First-principles data

r²SCAN molecular dynamics gives the recoil ejection of SiF from the surface of Si(110):H (1 H per top Si) after H → F exchange at 9.6 sites/nm² (8.71 eV center-of-mass recoil of SiF along the outward normal, with its Si atom 1.34 Å below the highest atom and 3 Si-Si bonds to the substrate, cell area 1.25 nm², T = 0 K, one trajectory) a force pulling the SiF back (at 8.89 fs) of 2.98 eV/Å, a force pulling the SiF back (at 18.4 fs) of 3.85 eV/Å, a force pulling the SiF back (at 29.08 fs) of 3.26 eV/Å, a force pulling the SiF back (at 42.29 fs) of 2.34 eV/Å, a force pulling the SiF back (at 58.42 fs) of 2.07 eV/Å and a force pulling the SiF back (at 80.29 fs) of 0.89 eV/Å.

r²SCAN ΔSCF on r²SCAN+rVV10 geometries predicts that a surface Ti atom (bonded to 9 Ti, and to Cl of the adsorbate; level with the adsorbate-free surface's top heavy atom; one of 5 alike) beside the adsorbed product of the step MoCl5 → MoCl4* + Cl* on bare Ti(0001) (coverage 0.84 per nm²) (remark: its lab check passed, but had no case like this; the product may have lower forms) has a core-level Ti 2p3/2 binding energy (from the Fermi level, calibrated to one measured line) of 453.67 eV, a core-level Ti 2p3/2 binding-energy shift (relative to the substrate's own line) of -0.05 eV, an initial-state part of the Ti 2p3/2 shift (relative to the substrate's own line) of 0.10 eV and a final-state (screening) part of the Ti 2p3/2 shift (relative to the substrate's own line) of -0.15 eV.

harmonic transition-state theory on r²SCAN+rVV10//rev-vdW-DF2 predicts that the dissociation of Rh(acac)3* into Rh(acac)2* and acac* on Rh(211) with 11.2 preadsorbed B atoms per nm² (1.78 nm² cell, acac: acetylacetonate) (remark: the same calculation in rev-vdW-DF2 missed its lab check on clean surfaces' barriers; the surface itself rearranges; the energy of spin polarization is rev-vdW-DF2's; DFT didn't follow the whole path; the slab's lower magnetic state isn't used; may be too fast, as any rise to the separated fragments isn't counted) has a log10 of the forward rate constant in s⁻¹ (200 °C) of 0.3, a log10 of the forward rate constant in s⁻¹ (300 °C) of 2.6 and a log10 of the forward rate constant in s⁻¹ (400 °C) of 4.2.

HSE06 on r²SCAN geometries predicts that an O atom (bonded to 2 In and 2 Zn; 3.02 Å from the defect) at an O vacancy (charge +2; the missing O was bonded to 3 In and 1 Zn; nearest metals In at 2.2 Å, Zn at 2.2 Å, In at 2.5 Å, In at 2.5 Å and Zn at 3.2 Å) in amorphous In-Zn oxide (In:Zn = 1:2) (remark: such values missed their lab check; a learned potential made the glass; includes a lasting rearrangement of the glass) has a quadrupole coupling C_Q of ¹⁷O of -4.24 MHz.